CoGeO3 (C2/c), (001) surface, 7.4 Å film; PBEsol; specific surface energy: 1.21 J/m2
Sn2Cd6S4TeSe3 (Fmm2); PBEsol; cell volume per atom: 22.5 Å³/atom
GaCd2AgS2Se2 (Cm), point defect Cl_Se (next to 3 Cd and 1 Ga), 1 in 8; r2SCAN; lattice parameter along the a axis: 14.94 angstrom; length of lattice vector b: 4.162 angstrom; c lattice constant: 7.179 angstrom; mean dopant-site bond length (CN = 4): 2.790 angstrom; change in cell volume per atom: 0.605 %
HgMg3Se4 (P-43m), point defect As_Se, 1 in 16; HSE06; calculated maximum gap around the Fermi energy: 1.944 eV; calculated gap between the highest occupied and lowest unoccupied levels: 0.000 eV
Ir3InAl2 (P4/mmm), Ga substituting for In, 1 in 4; PBEsol+D3(BJ)-ATM; electronic density of states near the Fermi level (within about 0.4 eV): 0.234 states/eV per atom
Cu2SiSe3 (Cmc21), (100) surface, 11.5 Å film; HISS; calculated E_g^dir: 2.650 eV
MoTa8 (I4/mmm), neutral point defect H_i, 27-atom cell; r2SCAN; electronic density of states near the Fermi level (within about 0.4 eV): 1.091 states/eV per atom
GaIn3Te4 (R-3m); HSE06; calculated band gap E_g: 0.00 eV
Al3B4N6As (R3m), point defect P_N (site 1 of 6), 16.7% P; SCAN; electronic density of states near the Fermi level (within about 0.4 eV): 0.037 states/eV per atom
VTlCs2Se4 (I-42m), (100) facet, 8.4 Å film; HSE06; E_vac − E_CBM: 3.27 eV
InPdPtY (P-3m1), neutral point defect V_Pt, 32-atom cell, from the pure elements; AM05 (remark: doubtful: it includes the strain energy of another functional's geometry); energy of formation: 1.85 eV
Ta2Hf3S2Se8 (Cm); SG4 (remark: doubtful: it includes the strain energy of another functional's geometry); heat of formation: -1.14 eV per atom
MgLa2SnO6 (R-3), (11-20) surface, 5.7 Å film; HSE06; calculated E_g^dir: 4.410 eV
ZnLiBO3 (P-1), point defect Ge_B (site 2 of 2), 1 in 8; AM05 (remark: doubtful: it includes the strain energy of another functional's geometry); substitution energy: 4.24 eV
alpha-nickel molybdate (C2/m), point defect Zn_Ni (site 2 of 2), 1 in 4; DD-RSH-CAM; calculated maximum gap around the Fermi energy: 4.806 eV; calculated gap between the highest occupied and lowest unoccupied levels: 4.806 eV; M_tot per cell: 6 μB; maximum site-projected spin moment: 1.818 μB; vs measured: undoped NiMoO4 (C2/m): band gap = 2.2 eV
TiCoSi (P-62m), Li substituting for Co, 1 in 9; r2SCAN; lattice parameter along the a axis: 5.998 angstrom; c lattice constant: 3.687 angstrom; mean dopant-site bond length (CN = 12): 2.662 angstrom; change in cell volume per atom: 1.131 %
MgSiPAs (Cc), (010) facet, 12.4 Å film; LDA (remark: doubtful: it includes the strain energy of another functional's geometry); specific surface energy: 0.88 J/m2
Sr6SeTe5 (C2/m), (010) facet, 6.9 Å film; r2SCAN+SOC (remark: doubtful: it includes the strain energy of another functional's geometry); specific surface energy: 0.67 J/m2
TiZn6 (R-3m), (0001) surface, 6.9 Å film; HSE06; electronic density of states near the Fermi level (within about 0.2 eV): 0.469 states/eV per atom
InAg6Ba2 (P-3m1), (10-11) facet, 8.2 Å film; r2SCAN; WF: 3.25 eV
MoTa2HfC3 (R3m), point defect Nb_Ta (site 1 of 2), 1 in 8; HSE06; electronic density of states near the Fermi level (within about 0.4 eV): 0.179 states/eV per atom
CaGeN (P4/nmm), neutral point defect V_Ge, 24-atom cell, from the pure elements; TPSS (remark: doubtful: it includes the strain energy of another functional's geometry); energy of formation: 1.89 eV
Rh6MgSi4 (P-6m2), neutral point defect V_Rh (5-fold site), 33-atom cell; r2SCAN; average displacement of first-nearest-neighbor atoms away from the defect site: -0.013 angstrom; greatest distance moved by any host atom: 0.106 angstrom
InPS3Se (P1), Cl substituting for S (site 2 of 3), 1 in 18; PBEsol (remark: doubtful); calculated maximum gap around the Fermi energy: 0.802 eV